Calculated properties

r2SCAN with semicore states predicts that an O atom (bonded to 1 In, 1 Ga and 1 Zn at 1.86 to 2.19 Å) in amorphous oxide with a metal composition of In:Ga:Zn = 2:2:1 (melt-quench model no. 8, without defects) (remark: such values missed their lab check; a learned potential made the glass) has a quadrupole coupling C_Q of ¹⁷O of 5.94 MHz.

ωB97M-V//ωB97X-D3(BJ) predicts that the process O2CH(g) + e⁻ → HCO(g) + O⁺(g) + 2e⁻ (parent molecule: the neutral radical of the formato ligand) (remark: not checked against measurements; unsure, as CCSD(T) disagrees) has a thermochemical threshold energy at 0 K of 18.06 eV.

r2SCAN+rVV10//rev-vdW-DF2 predicts that SiI2OC(CH3)(CHC(CH3)(O)) on the Co/Si termination of CoSi(100) (remark: the same calculation in rev-vdW-DF2 missed its lab check; an adsorbate has partly split; some starts fell apart, so it may be short-lived; the slab's lower magnetic state isn't used) has a formation energy (against CH4(g), H2O(g), SiH4(g), HI(g) and H2(g)) of 0.47 eV.

HISS predicts that a normal Si-O bond near the amorphous SiO2/amorphous InGaZnO4 interface (model 2) (2.1 Å into the amorphous SiO2 from interface 1, total charge 0, reaction: Si-O + a free H atom → Si• + H-O) (remark: one path at one site in one model; an end point may not be fully relaxed; a higher saddle may be missing; more than one step, with one saddle converged; the path dips below its end; not checked against measurements) has a reverse barrier of 0.56 eV.